DFT results

Formula & Symmetry & System & Functional & Remark & Result \\
\hline
LiZn2GaSe4 & I-42m & Ti substituting for Ga, 1 in 4 & HSE06 & - & substitution energy -0.78 eV \\
BaAg$_{2}$GeSeTe$_{3}$ & No. 1 & neutral Ag vacancy (site 1 of 2), 32-atom cell, chemical potentials of the pure elements & PBEsol & - & E$_{f}$ 0.38 eV \\
LaMn2BSi2 & P4/mmm & Ga substituting for B, 1 in 4 & HSE06 & doubtful: it includes the strain energy of another functional's geometry & substitution energy -3.53 eV \\
SrPt$_{2}$In$_{3}$ & No. 63 & (110) facet, 20.2 Å slab & SG4 & doubtful: it includes the strain energy of another functional's geometry & γ$_{surf}$ 0.91 J/m² \\
Fe$_{4}$PdPtNi$_{10}$ & No. 10 & - & r²SCAN & - & formation enthalpy -0.14 eV atom⁻¹ \\
Ca$_{3}$Ag$_{2}$Zn & No. 65 & (100) facet, 10.2 Å slab & PET-OMat-S (machine-learned potential) & - & γ$_{surf}$ 0.49 J/m² \\
rhombohedral lanthanum gallate & - & Cd substitutional on Ga, 1-in-6 replacement & PET-OMat-S+D3(BJ) (machine-learned potential) & - & substitution energy 4.07 eV \\
TaMo$_{6}$ & No. 148 & Zr substitutional on Ta, 1-in-5 replacement & r²SCAN & - & substitution energy 0.57 eV \\
TaVPd6 & P4/mmm & Mo substituting for V, 1 in 4 & HSE06 & doubtful: the average over energy may be far from the value at the Fermi level itself, and can even change the other way & spin polarisation in the vicinity of the Fermi level 67.65 % \\
CdCN$_{2}$ (cadmium cyanamide) & No. 166 & Mn substitutional on Cd, Mn doping level: 25% & HSE06 & - & a 3.521 Å; lattice constant c 14.44 Å; ⟨d⟩ from the doped site to its 6 NNs 2.288 Å; ΔV$_{atom}$/V$_{atom}$ -3.048 % \\
V$_{4}$GaPb & No. 123 & - & r²SCAN & - & power reflection coefficient at 589 nm 51.25 %; index of refraction at 589 nm 4.034; index of refraction at 193 nm 1.517; extinction coefficient k at 193 nm 2.558 \\
Cd2ZnSeTe2 & Cmc21 & (100) surface, 19.8 Å film & sX-LDA & doubtful: it includes the strain energy of another functional's geometry & γ$_{surf}$ 0.34 J/m² \\
Sc$_{3}$ZnN$_{2}$ & No. 194 & Al substitutional on Zn, 1-in-8 replacement & PBEsol & - & electronic DOS in a window of about ±0.4 eV centered on the Fermi energy 0.499 states/eV per atom \\
InSn & No. 187 & (11$\bar{2}$0) facet, 9.7 Å slab & optPBE-vdW & - & work function Φ 4.13 eV \\
Ag$_{2}$PbGeS$_{4}$ & No. 40 & Br substitutional on S (site 3 of 3), Br doping level: 12.5% & PBEsol & - & calculated E$_{gap}$ (HOMO-LUMO) 0.080 eV \\
HgAl2S4 & I-4 & Zn substituting for Al (site 2 of 2), 1 in 16 & r2SCAN+D3(BJ)-ATM & - & net spin magnetic moment per cell 1 Bohr magnetons; max. atomic spin moment m$_{s}$ 0.100 Bohr magnetons \\